## dissociation of Al(Me-amd)(C2H5)* into Al(Me-amd)* and C2H5* on Al/Ru-terminated RuAl(110), Me-amd: N,N'-dimethylacetamidinate
optB88-vdW//rev-vdW-DF2 results
remark: this method puts whole depositions too far uphill
surface reaction energy ΔE, each adsorbate in its own cell: 0.07 eV